Simulation summary

We ran optB88-vdW//r²SCAN+rVV10 on Co(CO)3(NO) adsorbed on methylated amorphous SiO2 with 2.8 × 10¹⁴ Si-CH3/cm² and 1.4 × 10¹⁴ OH/cm² (SiOCH model) (1.45 nm² cell) (remark: not checked against measurements; one patch of a glass that a learned potential made; the slab may have a lower form) and found that its E_ads of the molecule (negative = bound) is -0.63 eV.